First-principles data

[MACE-MPA-0 (machine-learned potential)] In5 Ti3 [Cmmm, No. 65]: volume per atom = 20.2 Å^3/atom
[r²SCAN] Cd1 Hf1 O3 [R3̄, No. 148]: volume per atom = 13.1 Å^3/atom
[MS-B86bl] Cl3 Co1 Tl1 [P6₃/mmc, No. 194], parallel magnetic moments: volume per atom = 26.7 Å^3/atom
[r²SCAN] Cd1 F6 Mo1 [P6₃/mmc, No. 194]: volume per atom = 15.7 Å^3/atom